hexagonal WC
functional: PBEsol
lattice parameter a: 2.898 angstrom
lattice constant c: 2.827 angstrom
mass density: 15.81 g/cm^3
average nearest-neighbor distance ⟨dNN⟩: 2.191 angstrom
observed: a = 2.9, c = 2.8 Å (hexagonal), density 15630 kg/m³ (298 K)